Computed values

We ran DFT-LDA on neutral H in an interstitial position in 2H-AlAuO2 in P63/mmc, No. 194 (32-site supercell, all Δμ = 0 relative to the elemental phases) (remark: doubtful: it includes the strain energy of another functional's geometry) and found that its E_form is 0.78 eV.

We ran SevenNet-l3i5 (machine-learned potential) on a neutral Ca vacancy (site 2 of 2) in Ca3PbF8 in P4/mmm (24-atom cell, from the pure elements) and found that its E_form is 10.98 eV.

We ran GGA-PBE on a neutral Si-site vacancy (next to 2 C) in monoclinic CGe2Si3 in Cm, No. 8 (30-site supercell, all Δμ = 0 relative to the elemental phases) (remark: doubtful: it includes the strain energy of another functional's geometry) and found that its E_form is 1.58 eV.

When a neutral Ge antisite on the Sn site (site 2 of 2) in orthorhombic GeSi2Sn in Pmm2, No. 25 (24-site supercell, all Δμ = 0 relative to the elemental phases) is calculated with LAK (remark: doubtful: it includes the strain energy of another functional's geometry), the E_form is -0.48 eV.

We ran SevenNet-l3i5 (machine-learned potential) on neutral Li in an interstitial position in hexagonal S4VW in P-6m2, No. 187 (24-site supercell, all Δμ = 0 relative to the elemental phases) (remark: doubtful: it includes the strain energy of another functional's geometry) and found that its E_form is -1.93 eV.

We ran GGA-PBE on a neutral Al-site vacancy in tetragonal AlAs5Ga4 in I-4, No. 82 (40-site supercell, all Δμ = 0 relative to the elemental phases) (remark: doubtful: it includes the strain energy of another functional's geometry) and found that its E_form is 3.17 eV.

When a neutral Sb antisite on the Bi site (6-fold site) in a sheet of Bi2SbScSe2Te4 (20-site supercell, all Δμ = 0 relative to the elemental phases) is calculated with MACE-MPA-0 (machine-learned potential), the E_form is 0.38 eV.

We ran DFT-LDA on a neutral Ca vacancy in CaIrO3 in Cmcm (30-atom cell, from the pure elements) (remark: doubtful: it includes the strain energy of another functional's geometry) and found that its E_form is 6.85 eV.

When neutral H in an interstitial position in rhombohedral Mg6S7Zn in R-3m, No. 166 (42-site supercell, all Δμ = 0 relative to the elemental phases) is calculated with MACE-MPA-0 (machine-learned potential), the E_form is 1.36 eV.

When a neutral Bi-site vacancy in hexagonal BiIn2 in P63/mmc, No. 194 (in the indium-rich limit, using a cell of 36 atoms) is calculated with GGA-PBEsol, the E_form is 0.85 eV.

When a neutral Ga-site vacancy (site 2 of 3) in monoclinic AlGa5Sb6 in P2, No. 3 (24-site supercell, all Δμ = 0 relative to the elemental phases) is calculated with GGA-PBE (remark: doubtful: it includes the strain energy of another functional's geometry), the E_form is 1.72 eV.

We ran MACE-MPA-0 (machine-learned potential) on a neutral Co-site vacancy in monoclinic CoNi2Si6 in C2/m, No. 12 (36-site supercell, all Δμ = 0 relative to the elemental phases) and found that its E_form is 2.87 eV.

We ran GGA-PBE on neutral O in an interstitial position in alpha-calcium fluoride (in the calcium-rich limit, using a cell of 24 atoms) and found that its E_form is 3.38 eV.

We ran r2SCAN+rVV10 on a neutral Nb-site vacancy in sulvanite copper niobium sulfide in P-43m, No. 215 (32-site supercell, all Δμ = 0 relative to the elemental phases) (remark: doubtful: it includes the strain energy of another functional's geometry) and found that its E_form is 5.93 eV.

We ran GGA-PBEsol on neutral B in an interstitial position in orthorhombic Co2GeNi2Si7 in Fmm2, No. 42 (24-site supercell, all Δμ = 0 relative to the elemental phases) (remark: doubtful: it includes the strain energy of another functional's geometry) and found that its E_form is 2.97 eV.

We ran GGA-PBEsol on a neutral O-site vacancy (4-fold site) in tetragonal HfO8TiZr2 in I-4, No. 82 (24-site supercell, all Δμ = 0 relative to the elemental phases) and found that its E_form is 5.69 eV.

When a neutral P-site vacancy in gallium(III) phosphide (in the phosphorus-rich limit, using a cell of 32 atoms) is calculated with PET-OMat-S+D3(BJ) (machine-learned potential), the E_form is 3.27 eV.

We ran GGA-PBEsol on a neutral F-site vacancy in a sheet of tungsten difluoride dioxide (20-site supercell, all Δμ = 0 relative to the elemental phases) (remark: doubtful) and found that its E_form is 4.50 eV.

When a neutral S-site vacancy (site 4 of 4) in monoclinic S5Se2Sn4Te in Cm, No. 8 (24-site supercell, all Δμ = 0 relative to the elemental phases) is calculated with r2SCAN meta-GGA, the E_form is 1.58 eV.

We ran DFT-LDA on a neutral Ge vacancy (site 2 of 5) in SiGe in P1 (30-atom cell, Ge-rich) (remark: doubtful: it includes the strain energy of another functional's geometry) and found that its E_form is 2.92 eV.

When neutral Li in an interstitial position in tetragonal hafnium titanate in P-421m, No. 113 (24-site supercell, all Δμ = 0 relative to the elemental phases) is calculated with PET-MAD-S 1.6 (machine-learned potential), the E_form is -1.38 eV.

We ran RPBE on a neutral C interstitial in Rb2SbBr6 in Fm-3m (36-atom cell, from the pure elements) (remark: doubtful: it includes the strain energy of another functional's geometry) and found that its E_form is 3.69 eV.

We ran GGA-PBE on a neutral Ge-site vacancy in trigonal GeSi5 in P3m1, No. 156 (in the germanium-rich limit, using a cell of 24 atoms) and found that its E_form is 3.24 eV.

We ran SevenNet-l3i5 (machine-learned potential) on a neutral Al-site vacancy in trigonal AlAsGaN in P3m1, No. 156 (36-site supercell, all Δμ = 0 relative to the elemental phases) and found that its E_form is 1.17 eV.

We ran r2SCAN meta-GGA on a neutral O-site vacancy (site 2 of 4) in trigonal CdO4Zn3 in P3m1, No. 156 (32-site supercell, all Δμ = 0 relative to the elemental phases) and found that its E_form is 4.29 eV.

When the neutral B self-interstitial in monoclinic B2HfTi in P21/m, No. 11 (32-site supercell, all Δμ = 0 relative to the elemental phases) is calculated with GGA-PBE, the E_form is 0.84 eV.

When a neutral Ga vacancy (next to 8 Co and 6 Ga) in IrCo2Ga3 in P4/mmm (24-atom cell, from the pure elements) is calculated with SevenNet-0 (machine-learned potential), the E_form is 1.72 eV.

When a neutral Ba-site vacancy in PbFCl-type BaBrF (24-site supercell, all Δμ = 0 relative to the elemental phases) is calculated with GGA-PBE (remark: doubtful: it includes the strain energy of another functional's geometry), the E_form is 10.23 eV.

We ran GGA-PBEsol on neutral H in an interstitial position in cubic Al3InSb4 in P-43m, No. 215 (32-site supercell, all Δμ = 0 relative to the elemental phases) and found that its E_form is 1.18 eV.

When a neutral Al-on-In antisite in Al2InN3 in Cmc21 (48-atom cell, from the pure elements) is calculated with GGA-PBE, the E_form is -2.52 eV.

When the neutral Si self-interstitial in rhombohedral CaSi8Sr3 in R32, No. 155 (24-site supercell, all Δμ = 0 relative to the elemental phases) is calculated with PET-OMat-S (machine-learned potential), the E_form is 2.21 eV.

We ran GGA-PBE on a neutral Mo-site vacancy in cubic HfMo4Zr in F-43m, No. 216 (24-site supercell, all Δμ = 0 relative to the elemental phases) (remark: doubtful: it includes the strain energy of another functional's geometry) and found that its E_form is 2.85 eV.